Calculated properties

| Formula | Symmetry | System | Theory | Remark | Result |
|---|---|---|---|---|---|
| AgSn2Bi | Cmcm | - | HSE06 | doubtful: it includes the strain energy of another functional's geometry | ΔEf 0.12 eV atom⁻¹ |
| Mo5CrC6 | Imm2 | substitutional P on the C site (P_C) (next to 1 Cr and 5 Mo), 1 of 12 replaced | r2SCAN | - | lattice parameter along the a axis 2.916 Å; b-axis lattice constant 16.92 Å; c-axis lattice parameter 5.049 Å; average distance from the impurity site to the 6 nearest atoms 2.282 Å; volumetric strain based on volume per atom 3.582 % |